| Compound | Space group | Theory | Calculated band gap E<sub>g</sub> [eV] |
|---|---|---|---|
| HfNbSi<sub>8</sub>Ti<sub>2</sub>Zr<sub>4</sub> | Pm | WC | 0.00 |